| Crystal | Symmetry | System | Theory | Remark | ¹⁷⁷Hf isotropic hyperfine parameter a_iso [MHz] | Axial part (A∥ − A_iso)/2 of the ¹⁷⁷Hf hyperfine tensor [MHz] |
|---|---|---|---|---|---|---|
| monoclinic HfO2 | P21/c | interstitial Fe, charge +1, spin 3/2, about Ci symmetry, nucleus: Hf with 7 O at 2.03 to 2.26 Å, 4.68 Å from the atom with the most spin, mean of 2 alike | HSE | hardly checked against measurements for such a metal; the isotropic part lacks core polarization | 0.71 | 0.12 |